{"formula": "periodic bulk crystal of AlF3", "sg": "R-3c", "case": "etch reaction AlF3(s) + 2 CH3CN(g) → AlF3(CH3CN)2(g)", "xc": "r2SCAN+rVV10", "overall reaction energy per atom removed [eV]": 1.47}